DFT results

Bi2O6Sr (#162), (11-20) slab, t_film = 5.6 Å | GGA-PBEsol | CBM depth below vacuum 6.16 eV
Mo2W (#12), (010) slab, t_film = 8.9 Å | EAM (force field) | surface energy γ 2.32 J m-2